Calculated properties

With B2GP-PLYP-D3(BJ)//ωB97X-D3(BJ), we obtain for the gas-phase reaction e + SiF2BrI → SiF2I + Br⁺ + 2e (remark: not checked against measurements) a minimum energy thermochemically required for the reaction at 0 K of 15.62 eV.
Calculations on the gas-phase dissociative electron attachment e⁻ + YCl3(NCMe) → YCl3⁻ + MeCN (NCMe: acetonitrile) with B2GP-PLYP-D3(BJ)//ωB97X-D3(BJ) (remark: not checked against measurements) yield a minimum energy thermochemically required for the reaction at 0 K of -0.11 eV.
Calculations on the gas-phase reaction e + SOCl2 → SCl2 + O⁺ + 2e with CCSD(T)//ωB97X-D3(BJ) (remark: not checked against measurements) yield a minimum energy thermochemically required for the reaction at 0 K of 17.82 eV.
With ωB97M-V//ωB97X-D3(BJ), we obtain for the gas-phase dissociative ionization e⁻ + SbFCl2 → SbFCl + Cl⁺ + 2 e⁻ (remark: not checked against measurements) a minimum energy thermochemically required for the reaction at 0 K of 16.45 eV.
With B2GP-PLYP-D3(BJ)//ωB97X-D3(BJ), we obtain for electron-attachment-induced OH loss from gas-phase Ti(OH)4 giving Ti(OH)3⁻ (remark: not checked against measurements) a minimum energy thermochemically required for the reaction at 0 K of 4.34 eV.
With CCSD(T)//ωB97X-D3(BJ), we obtain for the gas-phase dissociative electron attachment e⁻ + TiEtCl3 → TiCl3⁻ + C2H5 (remark: not checked against measurements; a large triples correction) a minimum energy thermochemically required for the reaction at 0 K of 0.35 eV.
With PBE0-D3(BJ)//ωB97X-D3(BJ), we obtain for the gas-phase dissociative ionization e⁻ + ZnMe(GeH3) → ZnMe⁺ + GeH3 + 2 e⁻ (remark: not checked against measurements) a minimum energy thermochemically required for the reaction at 0 K of 10.16 eV.
Calculations on the gas-phase dissociative electron attachment e⁻ + Co(NMe2) → Co + NMe2⁻ with CCSD(T)//ωB97X-D3(BJ) (remark: not checked against measurements; a ground state's spin is unsure) yield a minimum energy thermochemically required for the reaction at 0 K of 2.11 eV.
Calculations on the gas-phase reaction e + GeBrI3 → GeBrI2 + I⁺ + 2e with PBE0-D3(BJ)//ωB97X-D3(BJ) (remark: not checked against measurements) yield a minimum energy thermochemically required for the reaction at 0 K of 12.68 eV.
With r2SCAN-D4//ωB97X-D3(BJ), we obtain for the gas-phase dissociative electron attachment e⁻ + Mo(NtBu)2Cl → Mo(NtBu)2 + Cl⁻ (remark: not checked against measurements; a ground state's spin is unsure) a minimum energy thermochemically required for the reaction at 0 K of 1.25 eV.
Calculations on the dissociative attachment of a free electron to SiH4 (gas phase, products SiH3⁻ and H) with r2SCAN-D4//ωB97X-D3(BJ) (remark: not checked against measurements) yield a minimum energy thermochemically required for the reaction at 0 K of 2.44 eV.
With B2GP-PLYP-D3(BJ)//ωB97X-D3(BJ), we obtain for the gas-phase ion-pair formation e⁻ + MgH(OiPr) → Mg(OiPr)⁺ (rearranged) + H⁻ + e⁻ (remark: not checked against measurements) a minimum energy thermochemically required for the reaction at 0 K of 9.51 eV.